Computed values

With PBE, we obtain for Zn4CBr4 (I4/mmm) an atomic volume of 18.8 A^3/atom.

Calculations on ordered AlTa0.5Nb0.5O4 (Cm) (ε_[100] = +1%, uniaxial) with PET-MAD-S 1.6 (machine-learned potential) yield a strain energy per atom of 0.689 meV atom⁻¹ and a uniaxial stress (tension positive) of 1.783 GPa.

Calculations on PtNiSi2 (Pmc2_1) (at p = 10 GPa) with PBE yield an electronic DOS in a window of about ±0.2 eV centered on the Fermi energy of 0.232 states/eV per atom.

Calculations on IrCo3Si4 (R3) (ε_[0001] = +1%, uniaxial) with PBE yield a cell parameter a of 6.384 Å, a unit-cell parameter c of 7.941 Å, a mass density of 8.556 g/cm³, an average distance from each atom to its closest neighbor of 2.349 Å, a shortest bond length from Co to its first coordination sphere of 2.330 Å and a maximum distance from Co to its first-shell neighbors of 2.834 Å.

With r2SCAN, we obtain for RbKCo2F6 (P4/mmm) a net spin moment of 0.00 μ_B/atom.

Calculations on BaZrNi8Sn2 (Cmmm) (ε_[100] = -2.25%, uniaxial) with PBE yield an electronic DOS in a window of about ±0.4 eV centered on the Fermi energy of 0.957 states/eV per atom, a strain energy per atom of 3.269 meV atom⁻¹ and a uniaxial stress (tension positive) of -2.762 GPa.

With r2SCAN+rVV10, we obtain for ordered Hf0.5Ti0.5TaSi2 (Pmm2) (remark: doubtful: it includes the strain energy of another functional's geometry) an E_f of -0.34 eV/atom.

With revTPSS, we obtain for ordered Ge0.3Si0.7 (Imm2) (+3% biaxial (001) strain at constant perpendicular cell length) a reciprocal of the direction-averaged inverse hole effective mass of 0.162 mₑ.

Calculations on dicobalt silicide (Fm-3m) (magnetic moments reversed on every other (110) plane) with r2SCAN yield a maximum local spin moment of 0.000 μB.

Calculations on Sn5Ge7 (C2) with r2SCAN yield an atomic volume of 25.1 A^3/atom.

Calculations on cesium lead iodide (Pm-3m) (same cell size and shape as CsPbBr3) with PBE yield an isotropic shear modulus μ (Hill approximation) of 10.81 GPa, an E_VRH of 29.33 GPa, a c11 of 79.76 GPa, a c12 of 11.07 GPa and a c44 of 3.66 GPa.

As measured, Cd3P2 (P42/nmc) has a formation enthalpy of -27.4 kcal/mol, or -0.238 eV/atom (298 K). With PBEsol, we obtain for cadmium phosphide (P-3m1) an E_f of 0.04 eV/atom.

With r2SCAN, we obtain for NbW2Ge3Si3 (I4mm) (ε_biax = -2% in the (100) plane) an atomic volume of 14.2 A^3/atom.

Calculations on ordered Sc0.5In0.5N (P3m1) with PET-OMAD-S+D3(BJ) (machine-learned potential) yield a c44 of 43.87 GPa, an isotropic Poisson ratio (VRH) of 0.362, a longitudinal sound speed in the polycrystalline material of 6.121 km/s, a transverse sound velocity vt of the polycrystalline aggregate of 2.846 km/s and a Debye temperature ΘD from the average sound velocity of 391.7 K.

In the lab, unstrained NiAl (Pm-3m) shows a density of 5.86 g/cm³. Calculations on nickel monoaluminide (R-3m) (ε_biax = +0.8% in the (0001) plane) with PBE yield a cell parameter a of 2.753 Å, a unit-cell parameter c of 11.66 Å, a mass density of 5.577 g/cm³, an average distance from each atom to its closest neighbor of 2.511 Å, a shortest bond length from Al to its first coordination sphere of 2.511 Å and a maximum distance from Al to its first-shell neighbors of 2.753 Å.

Calculations on Al2PAs (P-4m2) (-1.2% biaxial strain in the (001) plane) with PBE yield a theoretical direct gap Eg,dir of 1.503 eV.

Calculations on PrHg2 (P6/mmm) with r2SCAN (remark: not the ground state; doubtful) yield an electronic DOS in a window of about ±0.2 eV centered on the Fermi energy of 1.311 states/eV per atom, an average band velocity magnitude at EF of 2.303 10⁵ m/s and a spin polarisation in the vicinity of the Fermi level of 67.33 %.

With PBE, we obtain for ordered Hf0.5Ti0.5V2H4 (I-4) (at p = 16 GPa) an electronic DOS in a window of about ±0.4 eV centered on the Fermi energy of 0.481 states/eV per atom.

Calculations on PdNi3Si4 (Pm) (+2.25% biaxial strain in the (100) plane, other dimensions held) with PBE yield an average distance from each atom to its closest neighbor of 2.349 Å, a shortest bond length from Si to its first coordination sphere of 2.283 Å and a maximum distance from Si to its first-shell neighbors of 2.816 Å.

Calculations on Sr2TiRuO6 (I4/m) (ε_biax = -0.8% in the (001) plane) with PBEsol yield an atomic volume of 11.7 A^3/atom.

With optB88-vdW, we obtain for LaYAl2O6 (P4/mmm) a theoretical energy gap of 3.26 eV.

Calculations on HfNbC2 (P4/mmm) (+1.6% biaxial (100) strain at constant perpendicular cell length) with WC yield a theoretical energy gap of 0.00 eV.

Calculations on RuCo3 (R-3m) with PBEsol yield an atomic volume of 11.2 A^3/atom.

Experiment gives WS2 (hexagonal, P63/mmc) a density of 7.5 g/cm³ (298 K). With rVV10, we obtain for tungsten disulfide (Pnma) a mass density of 7.195 g/cm³, an average distance from each atom to its closest neighbor of 2.444 Å, a cell parameter a of 5.777 Å, a unit-cell parameter b of 3.282 Å, a unit-cell parameter c of 12.07 Å and an avg. NN distance at the S site (3 neighbors) of 2.472 Å.

Calculations on zinc chloride (R-3m) with PBE yield an electron band mass of 0.37 mₑ.

With WC, we obtain for TiTaSiGe (Pmmm) an electronic DOS in a window of about ±0.2 eV centered on the Fermi energy of 0.479 states/eV per atom.

With PBE+D4, we obtain for CaCdCl4 (P2/m) a bulk modulus of 20 GPa.

With PBEsol, we obtain for a 2D form of Fe2PbGeI2 a net spin moment of 0.92 μ_B/atom.

Calculations on ordered Ge0.5Si2.5N4 (I-4) (ε_biax = +2% in the (001) plane) with LDA yield a theoretical direct gap Eg,dir of 3.609 eV.

With MACE-MPA-0 (machine-learned potential), we obtain for MnCuCo2Pt2Ni2 (P4/mmm) (remark: without LO-TO splitting) a highest optical phonon frequency at Γ of 242 cm⁻¹.

With PET-OMat-S (machine-learned potential), we obtain for Hf2Sb (P4/nmm) an atomic volume of 22.3 A^3/atom.

With CHGNet 0.3.0+D3(BJ) (machine-learned potential), we obtain for hafnium oxide (P4_2/nmc) (ε_biax = +2% in the (110) plane) a strain energy per atom of 10.45 meV atom⁻¹ and a mean in-plane normal stress in the tension-positive convention of 7.604 GPa.